We ran HSE06 on r2SCAN geometries on an O atom (bonded to 3 In; 3.06 Å from the defect) at an O vacancy (charge +2; the missing O was bonded to 4 In; nearest metals In at 2.5 Å, In at 2.5 Å, In at 2.5 Å, In at 2.7 Å and In at 3.5 Å) in amorphous form of In2O3 (remark: such values missed their lab check; a learned potential made the glass) and found that its ¹⁷O C_Q is 5.96 MHz.
We ran DFT (PBEsol) on a lone Zn ad-atom directly on MgO(100), with no layer in between (remark: the same calculation in r2SCAN+rVV10 missed its lab check on barriers) and found that its surface migration energy by the hopping mechanism, easiest direction is 0.035 eV.
We ran r2SCAN meta-GGA on GaN (P63mc) with Al on 1.39% of the Ga sites (6.1×10²⁰ cm⁻³) (periodic array of neutral dopants, at the undoped r2SCAN lattice, no spin-orbit coupling) (remark: not checked against measurements) and found that its ratio of free-carrier concentration in the host bands to dopant concentration is 0.00.
When Al on Si's site next to Al on Si's site in beta-Si3N4 (P63/m) (charge -1, spin 1/2, about Cs symmetry, nucleus: Si with 4 N at 1.69 to 1.75 Å, 3.43 Å from the atom with the most spin, mean of 4 alike) is calculated with DD-PBE0 on HSE06 geometries (remark: the isotropic part lacks core polarization), the Si-29 contact hyperfine constant is 3.27 MHz and the axial spin-dipolar term b of the ²⁹Si A-tensor (A∥ = a_iso + 2b) is -0.47 MHz.